DFT results

With RPBE//rev-vdW-DF2, we obtain for MoOCl4* on Mo3Si(110) (Si-terminated) with 17.7 Mo per nm² pre-adsorbed (simulation cell of 1.35 nm² in the surface plane) (remark: the same calculation in rev-vdW-DF2 missed its lab check on clean surfaces; an adsorbed state may be short-lived; it may split as it lands) a chemisorption or physisorption energy (negative if bound) of -5.83 eV and an E_ads − E_ads(clean surface), positive if weaker of -4.20 eV.
With LDA on PBEsol geometries, we obtain for randomly placed Si atoms on Al sites in Al3Sc in Pm-3m (2.9 per 100 lattice sites, or 4% of the Al sites) a DOS at E_F of 0.36 states/(eV atom).